DFT results

polar o-ZrO2 with 6.25% of the cations replaced by Ga and 1.56% of the O sites left vacant as compensation, (001) film, 0% biaxial strain, Zr30Ga2O63 SQS cell, single domain, axis 1 = long axis, axis 3 ∥ P (fluorite reference) by DFT-r2SCAN (remark: not checked against measurements) => C44 70 GPa, C55 54 GPa, C66 92 GPa